Calculated properties

| Compound | Symmetry | System | Theory | Remark | Hole mass (harmonic mean over directions) [m_e] |
|---|---|---|---|---|---|
| GaAlO3 | R3, No. 146 | +1% biaxial strain in the (0001) plane | PBE+D3 | - | 1.637 |
| SrCaHf2O6 | P4/mmm, No. 123 | - | DFT (PBEsol) | doubtful | 1.233 |